Computed values

compound; case; theory; remark; result
glassy SiO2; one Ne atom; transition-state theory on r²SCAN+rVV10; "not checked against measurements; a learned potential made the glass; uncertain by an order of magnitude or more"; lg P at 25 °C (permeability P in mol/(m·s·Pa), dilute permeant, median over 5 cells) -18.3
P-doped silica glass (PSG, atomic P/Si = 1/8, Si32P4O74 supercell); one HCl molecule, at one cell's limiting aperture, a ring window of 8 Si and 8 O atoms, centered 2.17 Å from the closest atom of the undeformed glass, nearest contact H–O 2.29 Å; transition-state theory on r²SCAN+rVV10; "not checked against measurements; the glass is a bond-switching model; may hold only below about 10^5 Pa; for the intact gas, which may also react with the glass; uncertain by an order of magnitude or more; a real film may be far more permeable"; log₁₀[P/(mol m⁻¹ s⁻¹ Pa⁻¹)] (that cell, dilute gas, 25 °C) -34.6
amorphous silicon oxycarbide with 9% C and no H (modelled as Si42C10O64); one CH4 molecule; transition-state theory on r²SCAN+rVV10; "not checked against measurements; the glass is a bond-switching model; may hold only below about 10^5 Pa; uncertain by an order of magnitude or more; a real film may be far more permeable"; lg P at 25 °C (permeability P in mol/(m·s·Pa), dilute permeant, median over 5 cells) -37.3
hydrogen-containing amorphous carbon (36 at.% H, cell formula C96H54); one H2O molecule; transition-state theory on r²SCAN+rVV10; "not checked against measurements; the glass is a bond-switching model; may hold only below about 10^3 Pa; for the intact gas, which may also react with the glass; uncertain by an order of magnitude or more; a real film may be far more permeable"; lg P at 25 °C (permeability P in mol/(m·s·Pa), dilute permeant, median over 5 cells) -32.3
porous OSG low-k dielectric (SiCOH) with Si:CH3 = 3:2 (represented by Si27C18O45H54); one He atom, single-cell bottleneck, center-to-nearest-atom distance 2.62 Å in the pristine glass, closest approach 2.72 Å between He and H; transition-state theory on r²SCAN+rVV10; "not checked against measurements; the glass is a bond-switching model; may be far too high, as there is hardly a barrier; uncertain by an order of magnitude or more; a real film may be far more permeable"; "log₁₀[P/(mol m⁻¹ s⁻¹ Pa⁻¹)] (that cell, dilute gas, 25 °C) -11.9; log₁₀[P/(mol m⁻¹ s⁻¹ Pa⁻¹)] (that cell, dilute gas, 200 °C) -11.9; log₁₀[P/(mol m⁻¹ s⁻¹ Pa⁻¹)] (that cell, dilute gas, 400 °C) -11.8"
amorphous SiBCN with 8% H (modelled as Si28B24N54C8H10); one Ar atom; transition-state theory on PBE0-D3(BJ) on r²SCAN+rVV10 geometries; "not checked against measurements; the glass is a bond-switching model; uncertain by an order of magnitude or more; a real film may be far more permeable"; "lg P at 200 °C (permeability P in mol/(m·s·Pa), dilute permeant, median over 5 cells) -29.8; lg P at 400 °C (permeability P in mol/(m·s·Pa), dilute permeant, median over 5 cells) -25.2"
amorphous organosilica (SiCOH) with a quarter of its siloxane linkages replaced by Si-CH2-Si (represented by Si32C16O48H32); one Xe atom, bottleneck in one cell, ring of 11 Si + 3 C + 8 O, center 1.23 Å from the closest atom of the pristine glass, closest contact d(Xe–H) = 2.44 Å; transition-state theory on r²SCAN+rVV10; "not checked against measurements; the glass is a bond-switching model; uncertain by an order of magnitude or more; a real film may be far more permeable"; "log₁₀[P/(mol m⁻¹ s⁻¹ Pa⁻¹)] (that cell, dilute gas, 200 °C) -40.1; log₁₀[P/(mol m⁻¹ s⁻¹ Pa⁻¹)] (that cell, dilute gas, 400 °C) -32.5"
amorphous SiO2 with one OH group to six Si (modelled as Si36O75H6); one CO molecule; transition-state theory on r²SCAN on r²SCAN+rVV10 geometries; "not checked against measurements; the glass is a bond-switching model; uncertain by an order of magnitude or more; a real film may be far more permeable; in some cells one of the path's saddles is unconfirmed, so the barrier may be too low, or what the saddle joins is unconfirmed, or the top is approximate, as no saddle converged"; "lg P at 25 °C (permeability P in mol/(m·s·Pa), dilute permeant, median over 5 cells) -30.3; lg P at 200 °C (permeability P in mol/(m·s·Pa), dilute permeant, median over 5 cells) -24.6; lg P at 400 °C (permeability P in mol/(m·s·Pa), dilute permeant, median over 5 cells) -21.6"
glassy Si4O5N2; one He atom; transition-state theory on PBE0-D3(BJ) on r²SCAN+rVV10 geometries; "not checked against measurements; a learned potential made the glass; uncertain by an order of magnitude or more; a real film may be far more permeable"; "lg P at 25 °C (permeability P in mol/(m·s·Pa), dilute permeant, median over 5 cells) -19.7; lg P at 200 °C (permeability P in mol/(m·s·Pa), dilute permeant, median over 5 cells) -17.2; lg P at 400 °C (permeability P in mol/(m·s·Pa), dilute permeant, median over 5 cells) -15.9; lg P at 900 °C (permeability P in mol/(m·s·Pa), dilute permeant, median over 5 cells) -14.5"
amorphous hydrogenated silicon carbonitride (a-SiCN:H) containing 21 at.% hydrogen (Si46N32C26H28 model); one N2 molecule, at the bottleneck of one cell, ring of 8 Si, 4 C and 4 N atoms, centered 1.53 Å from the nearest atom of the unperturbed glass, shortest contact N–H 1.92 Å; transition-state theory on r²SCAN+rVV10; "not checked against measurements; the glass is a bond-switching model; for the intact gas, which may also react with the glass; uncertain by an order of magnitude or more; a real film may be far more permeable"; "log₁₀[P/(mol m⁻¹ s⁻¹ Pa⁻¹)] (that cell, dilute gas, 25 °C) -44.1; log₁₀[P/(mol m⁻¹ s⁻¹ Pa⁻¹)] (that cell, dilute gas, 200 °C) -33.5; log₁₀[P/(mol m⁻¹ s⁻¹ Pa⁻¹)] (that cell, dilute gas, 400 °C) -28.1"